Co3IrTe8 (C2/m)
functional: r2SCAN+rVV10
modulus of rigidity (G): 25.6 GPa
Young's modulus E: 66.7 GPa
ν: 0.30
crystallographic density D$_x$: 8.36 g/cm3
K: 49.0 GPa
universal anisotropy factor A$_U$: 1.6